DFT results

| formula | space group | case | functional | remark | result |
|---|---|---|---|---|---|
| Nb2Fe3Co | R-3m, rhombohedral | Ga_Co center, 1/4 substitution | PBEsol+DMFT | - | largest screened d-shell local moment in the paramagnetic phase 0.952 μ_B; maximum short-time (τ = 0) d-shell moment 2.038 μ_B |
| (101) Hg2SiTe4 surface | I-42m, tetragonal | thickness t = 11.1 Å | TM | doubtful: it includes the strain energy of another functional's geometry | surface energy σ 0.19 J/m^2 |
| (100) Sb6S2Te7 surface | C2/m, monoclinic | thickness t = 8.3 Å | HSE12 | - | computed lowest direct band-gap energy E_dir 1.444 eV |
| ordered Rb0.5K0.5N3 | I422, tetragonal | - | DFT-PBEsol | - | computed energy gap 4.18 eV |
| ordered Ga0.8Al0.1In0.1As0.2P0.8 | C2, monoclinic | - | MACE-MPA-0 (machine-learned potential) | - | VRH shear modulus G 41.16 GPa; Hill Young's modulus EH 105.2 GPa; ω_max(Γ) of the simulation cell 422.3 cm-1; E_mix (ref. Ga4AlAsP4 and Ga4InAsP4, both Imm2) 0.375 meV/atom; polycrystalline Poisson's ratio ν (Hill average) 0.278; estimated Vickers hardness (empirical correlation) 6.215 GPa |
| Au3Ag4Sn2 | C2/m, monoclinic | - | DFT-r2SCAN | - | volume 18.7 Å^3/atom |
| ordered Al0.5In0.5P0.25As0.25Sb0.5 | Amm2, orthorhombic | - | DFT-r2SCAN | - | enthalpy of formation -0.33 eV per atom |
| manganese diboride | P6/mmm, hexagonal | W_Mn center, 1/8 substitution | DFT-HSE06 | not the ground state | DOS near EF (about ±0.4 eV) 0.211 states/eV per atom; spin polarization P close to the Fermi level 35.41 %; net spin magnetization integrated over the cell 22.28 μ_B; largest atomic spin magnetic moment 3.440 μ_B |